At the r2SCAN+rVV10 level, LaSbTe (space group Pnma, #62) shows a ρ of 6.87 g/cm3, a decomposition energy ΔE_d (compound minus competing phases) of -104 meV per atom, a cohesion energy of 4.67 eV atom⁻¹ and a DOS at the Fermi level of 0.054 per eV per atom.

According to r2SCAN, As2S (space group C2/c, #15) has a ΔE_f of -0.04 eV atom⁻¹.

At the HSE06 level, Ag3VS4 (space group P-43m, #215) shows a theoretical smallest direct band-gap energy E_g,dir of 1.97 eV.

At the PBEsol, harmonic level, Ba2SrAg3P3 (space group P-62m) (element: Sr) shows a lowest Γ-point optical phonon frequency (PBEsol, negative if imaginary) of 77 cm⁻¹, a highest Γ-point phonon frequency without LO-TO splitting (PBEsol) of 312 cm⁻¹, a lowest phonon frequency at cell-doubling q-points (PBEsol, negative if imaginary) of 47 cm⁻¹, a largest imaginary phonon frequency from PBEsol (shown as negative, 0 if none) of 0 cm⁻¹, a maximum lattice vibrational frequency at the PBEsol level of 312 cm⁻¹ and a mean vibrational frequency calculated with the PBEsol functional of 135 cm⁻¹.

According to DD-r2SCANH, Sc2Al4O9 (space group P-3c1) has a theoretical band gap of 8.05 eV.

At the r2SCAN level, Zr3Ni2PtGa3 (space group P-62m, #189) shows an atomic volume of 16.3 Å³ per atom.

According to PBE, BaBOF3 (space group P2_1, #4) has a ΔE_f of -3.29 eV atom⁻¹.

According to PBE, Cs2TlSn2 (space group C2/c, #15) has a ΔE_f of -0.24 eV atom⁻¹.

At the r2SCAN level, LuAg2Zn (space group Fm-3m, #225) shows a net magnetization of 0.00 μB per atom.

According to r2SCAN+rVV10, LiSnTa2S4 (space group P-3m1, #164) has a net magnetization of 0.00 μB per atom.

At the r2SCAN level, Li4MnO2F3 (space group C2/m, #12) shows a max. atomic moment of 3.19 Bohr magnetons, a magnetisation μ_0M of 0.00 T and an E(lowest non-FM order) − E(FM) of -97 meV per magnetic atom.

According to r2SCAN, YFe2GaC (space group Cmcm, #63) has a ρ of 6.55 g/cm3, a decomposition energy ΔE_d (compound minus competing phases) of 54 meV per atom, a cohesion energy of 5.08 eV atom⁻¹ and a DOS at the Fermi level of 0.42 per eV per atom.

According to r2SCAN, LaAgSi (space group P-6m2, #187) has an atomic volume of 23.8 Å³ per atom.

According to r2SCAN, Ba2InO3Br (space group P6_3/mmc, #194) has a ρ of 5.39 g/cm3 and a cohesion energy of 4.76 eV atom⁻¹.

At the r2SCAN level, Li3Sc3Ni2Sn3 (space group Imm2, #44) shows an atomic volume of 17.0 Å³ per atom.

At the PBE level, YNiZn (space group Pnma, #62) shows a ΔE_f of -0.46 eV atom⁻¹.